First-principles data

formula & space group & theory & Sc 3d electron count per atom (filled states) & occupied Sc 3d band center relative to the Fermi level [eV] & In 5s electron count per atom (filled states) & occupied In 5s band center relative to the Fermi level [eV] & In 5p electron count per atom (filled states) & occupied In 5p band center relative to the Fermi level [eV] \\
\hline
ScIn2Al & P4/mmm & r2SCAN meta-GGA & 2.1 & -1.93 & 1.1 & -6.13 & 2.2 & -3.73 \\